Calculated properties

uncovered (110) face of tungsten, surface W atom (bonded to 10 W, and to W and Cl of the adsorbate; level with the adsorbate-free surface's top heavy atom; one of 2 alike) beside reacted WCl5 (split into Cl3W (on W) and 2 × Cl (on W)), surface concentration Γ = 0.88 nm⁻² / r2SCAN+rVV10 (remark: other products may be lower) / shortest bond length W-W: 2.65 Å / longest bond length W-W: 3.22 Å / bond length W-W (to the adsorbate): 2.60 Å / bond length W-Cl (to the adsorbate): 2.62 Å